First-principles data

VPt₂Al (No. 225), in the VNi₂Al lattice by r2SCAN (remark: doubtful: two programs disagree under PBEsol) -> maximum local spin moment 1.796 μB